At the rev-vdW-DF2 level, a 2D form of HgSnSeTe shows an E_form of -0.12 eV/atom.
According to PBE, K3SbTe4 (space group I-43m, no. 217) has an E_form of -0.66 eV/atom.